At the r2SCAN level, tetragonal Ca₄Zn₂N (I4₁/amd, No. 141) shows a first-neighbor distance r(Ca–N) of 2.36 Å and a distance between nearest zinc atoms of 2.98 Å.
According to r2SCAN, cubic MgRh₂Al (Fm3̄m, No. 225) has a lightness (L*) of 78, a CIELAB a* of -1, a b* of 5 and a chroma C* of 5.
At the r2SCAN level, orthorhombic TiTaP (Pnma, No. 62) shows a density of electronic states at ε_F of 0.47 per eV per atom.
At the r2SCAN level, tin-119 Mössbauer spectra of tetragonal Ni₄InSn₆ (I4̄2m, No. 121) shows a ⟨δ⟩ relative to CaSnO₃ or SnO₂ of 2.14 mm/s.
According to r2SCAN, tetragonal Y₄AuZn₃ (P4/mmm, No. 123) has a C11 of 109 GPa, a C12 of 54.1 GPa, a C13 of 52.1 GPa, a C33 of 105 GPa, a C44 of 46.1 GPa and a C66 of 48.0 GPa.
At the r2SCAN level, hexagonal SrMgAu (P6̄2m, No. 189) shows an imaginary part of the dielectric constant due to interband transitions at 0.5 eV of 89, an imaginary part of the dielectric constant due to interband transitions at 0.75 eV of 42, an imaginary part of the dielectric constant due to interband transitions at 1 eV of 26, an imaginary part of the dielectric constant due to interband transitions at 1.25 eV of 21, an imaginary part of the dielectric constant due to interband transitions at 1.5 eV of 18 and an imaginary part of the dielectric constant due to interband transitions at 2 eV of 12.
At the r2SCAN level, monoclinic La₈ZnIn₂ (C2/m, No. 12) shows a lightness (L*) of 84, a CIELAB a* of 1, a b* of -1 and a chroma C* of 2.
According to r2SCAN, monoclinic HfMnZn₁₁ (C2/m, No. 12) has a Hf 5d orbital occupancy per atom of 3.9, a centroid of the occupied Hf 5d PDOS (E_F = 0) of -2.14 eV, a Mn 3d orbital occupancy per atom of 5.9, a centroid of the occupied Mn 3d PDOS (E_F = 0) of -3.00 eV, a Zn 3d orbital occupancy per atom of 10 and a centroid of the occupied Zn 3d PDOS (E_F = 0) of -7.91 eV.